Simulation summary

Within PBEsol, palladium on a film of 2 MgS atomic layers on (110)-oriented InP is found to have a log₁₀(midgap DOS) of 13.39 per eV and cm².
Within r2SCAN+rVV10, orthorhombic TaWMo in Fmm2, no. 42 is found to have a density of 15.67 g/cm^3, a cohesive energy of 7.66 eV atom⁻¹ and a total DOS at the Fermi energy of 0.45 per eV per atom.
monoclinic LaBSe3 in P21/c, no. 14 was studied in r2SCAN+rVV10, where its ΔH_f equals -1.27 eV atom⁻¹.
The neutral silicon vacancy in rhombohedral ScSiS3 in R-3, no. 148 was studied in r2SCAN, where its ΔM_tot per vacancy equals 2 μ_B.
Within r2SCAN, trigonal Y2Zr4C3N3 in P-3m1, no. 164 is found to have a ΔH_f of -1.51 eV atom⁻¹.
Within Quantum ESPRESSO (PBE, equivalent core), a surface with Cl–Si(NH)–O–Si–CN dimers at an applied strain of +2% is found to have a N 1s core-level shift of -1.44 eV and a Si 2p chemical shift for the right-hand atom of 1.53 eV.
orthorhombic Ba4Ag3F11 in Immm, no. 71 was studied in r2SCAN+rVV10, where its ΔH_f equals -3.02 eV atom⁻¹.
Within HSE06, AcCuTe2 in P21/c is found to have a computed minimum vertical gap between the valence and conduction bands of 1.46 eV.
Within r2SCAN, monoclinic AcUO4 in C2/m, no. 12 is found to have a mean atomic volume of 14.8 Å³/atom.
Within r2SCAN+rVV10, orthorhombic HgCd2F6 in Immm, no. 71 is found to have a ΔH_f of -2.24 eV atom⁻¹.
orthorhombic Ca2CuSi2 in Cmcm, no. 63 was studied in r2SCAN, where its net magnetization equals 0.00 Bohr magnetons per atom.
Within r2SCAN, rhombohedral Ni3RhAs3Te2 in R3m, no. 160 is found to have a mean atomic volume of 18.3 Å³/atom.
Within r2SCAN, melilite-type Ca2Al2GeO7 is found to have a density of 3.44 g/cm^3, an energy above the convex hull of competing phases of 39 meV per atom and a cohesive energy of 5.91 eV atom⁻¹.
triclinic NH4Ge3O4(BO4) in P-1, no. 2 was studied in r2SCAN, where its mean atomic volume equals 10.7 Å³/atom.
Within r2SCAN, the (100) surface of Ca2AgSi in C2/m is found to have an electron work function of 2.62 eV.
rock-salt ThC in Fm-3m was studied in PBE, where its mean atomic volume equals 19.1 Å³/atom.
Within HSE06+D3, In2TeO6 in P321 is found to have a ΔH_f of -1.48 eV atom⁻¹.
K2NiF4-type rubidium tetrafluorozincate was studied in r2SCANh, where its computed bandgap energy equals 6.32 eV.
Within RPBE, the (001) surface of LaNi3CuZn in P2/m is found to have a ΔE_N (RPBE) of -0.71 eV.
Within r2SCAN, V3Zn2Ga2Al5 in I4/mmm is found to have a density of 5.35 g/cm^3, an energy above the convex hull of competing phases of 34 meV per atom, a cohesive energy of 3.62 eV atom⁻¹ and a total DOS at the Fermi energy of 0.27 per eV per atom.
Si: the Si(001) surface with 2 Sn and 1 H added, structure 6d83c8 was studied in our DFT code (PBEsol), where its energy change from the start equals -0.45 eV.
Within r2SCAN+rVV10, orthorhombic Li2CdSnSe4 in Pmn21, no. 31 is found to have a ΔH_f of -0.91 eV atom⁻¹.
orthorhombic LaY2Pd in Pnma, no. 62 was studied in r2SCAN, where its max. atomic moment equals 0.09 μ_B, its μ_0M equals 0.09 T and its spin polarization ratio at the Fermi energy (absolute value) equals 28 %.
Within r2SCAN, Ac2PtAg in Pmc21 is found to have a density of 10.64 g/cm^3, an energy above the convex hull of competing phases of 41 meV per atom, a cohesive energy of 4.65 eV atom⁻¹ and a total DOS at the Fermi energy of 0.71 per eV per atom.